compound & case & functional & remark & energy of formation from Ru(s), CH$_4$(g), NH$_3$(g), H$_2$O(g) and H$_2$(g) [eV] \\
\hline
Ru(Me-amd)2(CO) adsorbed on Al/Ru-terminated RuAl(110) & Me-amd: N,N'-dimethylacetamidinate & rev-vdW-DF2 & this method missed its lab check & 7.66 \\